Computed values

At the r2SCAN level, Sr2NiRuIn4 in Amm2, orthorhombic shows an ε_2^inter(0.5 eV) of 68, an ε_2^inter(0.75 eV) of 39, an ε_2^inter(1 eV) of 33, an ε_2^inter(1.25 eV) of 22, an ε_2^inter(1.5 eV) of 17 and an ε_2^inter(2 eV) of 13. At the r2SCAN level, SrPdIn6 in P4/mmm, tetragonal shows an ε_2^inter(0.5 eV) of 49, an ε_2^inter(0.75 eV) of 36, an ε_2^inter(1 eV) of 24, an ε_2^inter(1.25 eV) of 24, an ε_2^inter(1.5 eV) of 24 and an ε_2^inter(2 eV) of 24. At the r2SCAN level, NiPt3 in C2/m shows an ε_2^inter(0.5 eV) of 121, an ε_2^inter(0.75 eV) of 97, an ε_2^inter(1 eV) of 61, an ε_2^inter(1.25 eV) of 42, an ε_2^inter(1.5 eV) of 33 and an ε_2^inter(2 eV) of 24. According to r2SCAN, Ni5InAl4 in P4/mmm, tetragonal has an ε_2^inter(0.5 eV) of 16, an ε_2^inter(0.75 eV) of 9.2, an ε_2^inter(1 eV) of 5.6, an ε_2^inter(1.25 eV) of 5.0, an ε_2^inter(1.5 eV) of 5.0 and an ε_2^inter(2 eV) of 7.7. According to r2SCAN, Y3Mg3Rh2Au in P-62m, hexagonal has an ε_2^inter(3 eV) of 10 and an ε_2^inter(5 eV) of 4.2. At the r2SCAN level, Sr3Ir2Ge3 in Cmcm shows an ε_2^inter(3 eV) of 8.0 and an ε_2^inter(5 eV) of 6.5. At the r2SCAN level, Zr4As3P in R-3m, rhombohedral shows an ε_2^inter(0.5 eV) of 54, an ε_2^inter(0.75 eV) of 29, an ε_2^inter(1 eV) of 41, an ε_2^inter(1.25 eV) of 19, an ε_2^inter(1.5 eV) of 12 and an ε_2^inter(2 eV) of 11. At the r2SCAN level, RuRhCuSi in F-43m, cubic shows an ε_2^inter(0.5 eV) of 74, an ε_2^inter(0.75 eV) of 31, an ε_2^inter(1 eV) of 32, an ε_2^inter(1.25 eV) of 25, an ε_2^inter(1.5 eV) of 14 and an ε_2^inter(2 eV) of 14. At the r2SCAN level, YNiAl5 in P4/mmm, tetragonal shows an ε_2^inter(0.5 eV) of 14, an ε_2^inter(0.75 eV) of 15, an ε_2^inter(1 eV) of 20, an ε_2^inter(1.25 eV) of 23, an ε_2^inter(1.5 eV) of 20 and an ε_2^inter(2 eV) of 24. According to r2SCAN, ZrCoPdZn in F-43m, cubic has an ε_2^inter(3 eV) of 13 and an ε_2^inter(5 eV) of 10. According to r2SCAN, Y3Mg7Pt4 in C2/m, monoclinic has an ε_2^inter(0.5 eV) of 88, an ε_2^inter(0.75 eV) of 55, an ε_2^inter(1 eV) of 41, an ε_2^inter(1.25 eV) of 29, an ε_2^inter(1.5 eV) of 22 and an ε_2^inter(2 eV) of 14. According to r2SCAN, YNiGe3 in Cmmm, orthorhombic has an ε_2^inter(0.5 eV) of 32, an ε_2^inter(0.75 eV) of 27, an ε_2^inter(1 eV) of 22, an ε_2^inter(1.25 eV) of 27, an ε_2^inter(1.5 eV) of 25 and an ε_2^inter(2 eV) of 21. At the r2SCAN level, Ta3Ir4Al in P4/mmm shows an ε_2^inter(0.5 eV) of 29, an ε_2^inter(0.75 eV) of 21, an ε_2^inter(1 eV) of 15, an ε_2^inter(1.25 eV) of 7.1, an ε_2^inter(1.5 eV) of 7.8 and an ε_2^inter(2 eV) of 15. At the r2SCAN level, Ca2HfPt7P3 in I-4m2, tetragonal shows an ε_2^inter(0.5 eV) of 24, an ε_2^inter(0.75 eV) of 25, an ε_2^inter(1 eV) of 34, an ε_2^inter(1.25 eV) of 26, an ε_2^inter(1.5 eV) of 30 and an ε_2^inter(2 eV) of 18. According to r2SCAN, DyRuSi in Pnma has an ε_2^inter(3 eV) of 15 and an ε_2^inter(5 eV) of 9.1. According to r2SCAN, ZrPt4 in Imma, orthorhombic has an ε_2^inter(3 eV) of 23 and an ε_2^inter(5 eV) of 10.